First-principles data

[rev-vdW-DF2] reaction Rh(hfac)(CO)2* + O* → Rh(CF3C(O)CC(CF3)O)(CO)2* + OH* on Rh(111) precovered with 7.6 O per nm², 1.57 nm² cell, hfac: hexafluoroacetylacetonate (remark: this method missed its lab check on clean surfaces' barriers; the layer has a lower arrangement that the search missed; the barrier may be too high, as the path starts above the reactants' lowest state; the layer rearranges into a higher form than its reference, and a lower one may exist; the search may have missed a lower arrangement of the layer; the clean surface's cell may differ in width): ΔETS relative to the clean surface (gas-phase reference for both) = 3.06 eV
[optB88-vdW//rev-vdW-DF2] reaction TiCpCl3* → TiCpCl2* + Cl* on Si-terminated C54-TiSi2(111) precovered with 3.7 N(CH3)2 per nm², supercell area of 1.36 nm² (remark: the same calculation in rev-vdW-DF2 missed its lab check on clean surfaces' barriers; the layer rearranges into a higher form than its reference, and a lower one may exist; it binds differently on the clean surface): ΔETS relative to the clean surface (gas-phase reference for both) = 0.59 eV
[optB88-vdW//rev-vdW-DF2] reaction Al(CH3)2Cl* → Al(CH3)Cl* + CH3* on the Al/Sc termination of Al3Sc(111) precovered by acac at 2.5 per nm², 2.03 nm² cell, acac: acetylacetonate (remark: the same calculation in rev-vdW-DF2 missed its lab check on clean surfaces' barriers; the barrier may be too high, as the path starts above the reactants' lowest state; it binds differently on the clean surface; the clean surface's cell may differ in width): ΔETS relative to the clean surface (gas-phase reference for both) = 0.70 eV
[optB88-vdW//rev-vdW-DF2] reaction Ru(C6H6)(chd)* → Ru(C6H6)* + chd* on Ru(10-15) precovered with 5.9 CO per nm², 1.69 nm² cell, chd: 1,3-cyclohexadiene (remark: the same calculation in rev-vdW-DF2 missed its lab check on clean surfaces' barriers; the barrier may be too high, as the path starts above the reactants' lowest state; DFT didn't follow the whole path; it binds differently on the clean surface): ΔETS relative to the clean surface (gas-phase reference for both) = 1.69 eV
[RPBE//rev-vdW-DF2] reaction Ru(chd)(CO)3* → Ru(CO)3* + chd* on Al-terminated RuAl(100) precovered with 14.9 Al per nm², 1.61 nm² cell, chd: 1,3-cyclohexadiene (remark: the layer is metastable; the clean surface's value is doubtful; DFT didn't follow the whole path; it binds differently on the clean surface): ΔETS relative to the clean surface (gas-phase reference for both) = 0.90 eV
[rev-vdW-DF2] the reaction MoCl4* → MoCl3* + Cl* on Si-terminated Mo3Si(110) precovered with 5.9 I per nm², 1.35 nm² cell (remark: this method missed its lab check on clean surfaces' barriers; it binds differently on the clean surface): ΔETS relative to the clean surface (gas-phase reference for both) = 3.66 eV
[rev-vdW-DF2] the reaction Ir(CH2CHCHCH2)(Cp)* → Ir(CH2CHCCH2)(Cp)* + H* on Ir(211) precovered with 5.5 H per nm², 1.82 nm² cell (remark: this method missed its lab check on clean surfaces' barriers; the clean surface was searched harder than the layer; it binds differently on the clean surface): ΔETS relative to the clean surface (gas-phase reference for both) = 1.70 eV
[RPBE//rev-vdW-DF2] reaction Cu(acac)2* → Cu(acac)* + acac* on Al-terminated θ-CuAl2(001) precovered with 1.1 acac per nm², 1.83 nm² cell, acac: acetylacetonate (remark: the saddle has no imaginary mode on a rigid slab; the clean surface's value is doubtful; it binds differently on the clean surface): ΔETS relative to the clean surface (gas-phase reference for both) = 0.06 eV
[r²SCAN+rVV10//rev-vdW-DF2] reaction SiH3CH3* → CH3* + SiH3* on Ru/Si-terminated CsCl-type RuSi(110) precovered with 13.4 O per nm², supercell area of 0.97 nm² (remark: the same calculation in rev-vdW-DF2 missed its lab check on clean surfaces' barriers; the layer has a lower arrangement that the search missed; the surface itself rearranges; counts from the reactant's rearranged layer; the top may be too high, as its layer is in a higher form than the reactant's; may include a further rebuilding of the surface; it binds differently on the clean surface): ΔETS relative to the clean surface (gas-phase reference for both) = 3.98 eV
[r²SCAN+rVV10//rev-vdW-DF2] MoOCl4(a) → MoCl4(a) + O(a) on the Mo(321) surface with a preadsorbed silicon density of 5.4 atoms/nm², supercell area of 1.11 nm² (remark: the same calculation in rev-vdW-DF2 missed its lab check on clean surfaces' barriers; the barrier may be too high, as the path starts above the reactants' lowest state; the clean surface's value is doubtful; further bonds break past the saddle): ΔETS relative to the clean surface (gas-phase reference for both) = 3.01 eV
[r²SCAN+rVV10//rev-vdW-DF2] reaction Co(Me-amd)2* → Co(CH3NC(CH3)NCH2)(Me-amd)* + H* on Co/Si-terminated CoSi(100) precovered with 6.4 Cl per nm², 1.56 nm² cell, Me-amd: N,N'-dimethylacetamidinate (remark: the same calculation in rev-vdW-DF2 missed its lab check on clean surfaces' barriers; the barrier may be far too high, as the path may not begin at the reactant's lowest pose; the surface itself rearranges; the layer rearranges into a higher form than its reference, and a lower one may exist; the barrier may be too low, as DFT didn't follow the whole path; the clean surface was searched harder than the layer; the slab's lower magnetic state isn't used; may be bound too weakly, as this method favours another spin): ΔETS relative to the clean surface (gas-phase reference for both) = 2.39 eV
[RPBE//rev-vdW-DF2] the reaction Si2Cl6* → 2 SiCl3* on Ni/Si-terminated NiSi(111) precovered with 5.2 Cl per nm², 1.16 nm² cell (remark: the search may have missed a lower arrangement of the layer; only an estimate, as no saddle converged; the clean surface's value is doubtful): ΔETS relative to the clean surface (gas-phase reference for both) = 2.68 eV